Calculated properties

* Ta3NbAl12 in Im-3m: LAK reflectivity R(λ = 589 nm) 66.06 %, n(589 nm) 1.326, k (589 nm) 3.197, n(193 nm) 1.852, k (193 nm) 2.972
* TaTi3C2Ge2 in Pmm2, +0.8% uniaxial strain along [001]: GGA-PBEsol reflectivity R(λ = 589 nm) 49.16 %, n(589 nm) 3.809, k (589 nm) 2.616, n(193 nm) 1.565, k (193 nm) 2.534
* SrP3 in C2/m: DFT-LDA reflectivity R(λ = 589 nm) 38.96 %, n(589 nm) 4.042, k (589 nm) 1.032, n(193 nm) 1.626, k (193 nm) 2.382
* α-PbO2-type SnO2 in Pbcn, +2.4% uniaxial strain along [001]: HSE06+BSE reflectivity R(λ = 589 nm) 12.78 %, n(589 nm) 2.113 [experiment: unstrained SnO2 (P42/mnm): refractive index = 2 (mean index)]
* Fe<sub>3</sub>MnN<sub>4</sub> in #215: r²SCAN reflectivity R(λ = 589 nm) 63.57 %, n(193 nm) 1.328
* Nb<sub>7</sub>Ge in #139: r²SCAN reflectivity R(λ = 589 nm) 62.30 %, n(589 nm) 2.692, k (589 nm) 3.864, n(193 nm) 1.096, k (193 nm) 2.915
* Sn2SeS3 in Pmc21, on the lattice of Pb2SeS3: r²SCAN reflectivity R(λ = 589 nm) 42.05 %, n(589 nm) 4.073, k (589 nm) 1.542, n(193 nm) 1.254, k (193 nm) 1.930
* MnIn<sub>3</sub>Cd<sub>2</sub>S<sub>8</sub> in #166: MGGAC reflectivity R(λ = 589 nm) 15.02 %, n(589 nm) 2.246, k (589 nm) 0.189, n(193 nm) 2.405, k (193 nm) 1.362
* hexagonal magnesium diboride: GGA-PBEsol reflectivity R(λ = 589 nm) 40.74 %, k (589 nm) 1.939, n(193 nm) 2.629, k (193 nm) 1.322
* AlGa<sub>4</sub>Y<sub>2</sub>BN<sub>8</sub> in #38: HSE06+BSE reflectivity R(λ = 589 nm) 20.86 %, n(589 nm) 2.681
* HIrS<sub>2</sub> in #31: r²SCAN+D3(BJ) (remark: doubtful) reflectivity R(λ = 589 nm) 39.03 %, n(589 nm) 3.070, k (589 nm) 1.891
* Al<sub>2</sub>Zr<sub>3</sub> in #127, 10 GPa: r²SCAN reflectivity R(λ = 589 nm) 41.90 %, n(589 nm) 2.779, k (589 nm) 2.203, n(193 nm) 1.558, k (193 nm) 1.968
* Rb<sub>2</sub>SbSeCl<sub>5</sub> in #107: r²SCANh reflectivity R(λ = 589 nm) 10.83 %, n(589 nm) 1.953, k (589 nm) 0.204, n(193 nm) 2.451, k (193 nm) 0.220
* PtFeCaSi<sub>2</sub> in #119: GGA-PBEsol reflectivity R(λ = 589 nm) 45.65 %, n(589 nm) 2.731, k (589 nm) 2.485, n(193 nm) 1.841, k (193 nm) 1.872
* Cu2NiAl3 in P4/mmm, on the lattice of Ru2NiAl3: optPBE-vdW reflectivity R(λ = 589 nm) 67.98 %, n(589 nm) 2.727, k (589 nm) 4.492, n(193 nm) 1.012, k (193 nm) 2.137
* dimagnesium iron hexahydride in #225: SCAN reflectivity R(λ = 589 nm) 15.66 %, n(589 nm) 2.310, k (589 nm) 0.000, n(193 nm) 2.723, k (193 nm) 1.490
* Ag<sub>4</sub>AuNi in #123: r²SCAN reflectivity R(λ = 589 nm) 73.31 %, n(589 nm) 1.540, k (589 nm) 4.078, n(193 nm) 1.026, k (193 nm) 1.401
* Pd5Al2 in C2/c: r²SCAN reflectivity R(λ = 589 nm) 60.16 %, n(589 nm) 2.173, k (589 nm) 3.428, n(193 nm) 1.422, k (193 nm) 1.442
* Sc<sub>3</sub>As<sub>2</sub>Se in #164, uniaxially strained by +1.5% along [11-20]: SCAN reflectivity R(λ = 589 nm) 32.72 %, n(589 nm) 3.093, k (589 nm) 1.279, n(193 nm) 1.878, k (193 nm) 1.831
* AgPt<sub>2</sub>PdO<sub>6</sub> in #65, (001) plane strained biaxially by +2.4%: GGA-PBEsol reflectivity R(λ = 589 nm) 43.61 %, n(589 nm) 3.725, k (589 nm) 2.024, n(193 nm) 1.573, k (193 nm) 1.455
* ordered PbGe<sub>0.75</sub>Sn<sub>0.25</sub> in #35: r²SCAN reflectivity R(λ = 589 nm) 42.03 %, n(589 nm) 3.672, k (589 nm) 1.874, n(193 nm) 0.730, k (193 nm) 1.927
* RhCoNaF<sub>6</sub> in #149, cell parameters taken from AgCoRhF<sub>6</sub>: HSE reflectivity R(λ = 589 nm) 4.384 %, n(589 nm) 1.530, k (589 nm) 0.000, n(193 nm) 1.647, k (193 nm) 0.013
* Cu<sub>5</sub>AgRu<sub>2</sub> in #156, uniaxially strained by -3% along [0001]: GGA-PBEsol reflectivity R(λ = 589 nm) 66.31 %, n(589 nm) 2.478, k (589 nm) 4.162, n(193 nm) 1.118, k (193 nm) 1.863
* disilver oxide in #62: r²SCAN reflectivity R(λ = 589 nm) 31.84 %, n(589 nm) 2.806, k (589 nm) 1.408, n(193 nm) 1.472, k (193 nm) 1.267 [experiment: Ag2O (Pn-3m): refractive index = 2.7]
* ZrTaNb in P3m1: GGA-PBEsol reflectivity R(λ = 589 nm) 56.77 %, k (589 nm) 3.187, n(193 nm) 0.911, k (193 nm) 2.768
* Sn<sub>4</sub>MoC<sub>5</sub> in #156: r²SCAN reflectivity R(λ = 589 nm) 28.42 %, n(589 nm) 3.040, k (589 nm) 0.817, n(193 nm) 2.200, k (193 nm) 2.167
* ScCuRbF<sub>6</sub> in #149, cell parameters taken from RbCuAlF<sub>6</sub>: GGA-PBEsol reflectivity R(λ = 589 nm) 4.940 %, n(589 nm) 1.572, k (589 nm) 0.000, n(193 nm) 1.593, k (193 nm) 0.036
* Al<sub>4</sub>CuAg<sub>3</sub> in #47: MS1 reflectivity R(λ = 589 nm) 79.14 %, n(589 nm) 1.372, k (589 nm) 4.548, n(193 nm) 0.974, k (193 nm) 1.702
* Co<sub>3</sub>RuMo<sub>2</sub> in #166: r²SCAN (remark: doubtful: the cells may be in different spin or electronic states, so their differences needn't come from the stated change) reflectivity R(λ = 589 nm) 65.23 %, n(589 nm) 3.530, k (589 nm) 4.482
* Ru<sub>2</sub>TaMg in #225: N12 reflectivity R(λ = 589 nm) 51.20 %, n(589 nm) 3.949, k (589 nm) 2.807, n(193 nm) 1.010, k (193 nm) 2.655
* PdO2F5 in P1: rev-vdW-DF2 reflectivity R(λ = 589 nm) 30.28 %, n(589 nm) 1.560, k (589 nm) 1.548, n(193 nm) 0.193, k (193 nm) 0.746
* ordered CaAl<sub>0.5</sub>Ga<sub>0.5</sub>N in #99, cell parameters taken from Ca<sub>2</sub>InGaN<sub>2</sub>: r²SCAN reflectivity R(λ = 589 nm) 18.68 %, n(589 nm) 2.205, k (589 nm) 0.757, n(193 nm) 1.234, k (193 nm) 1.580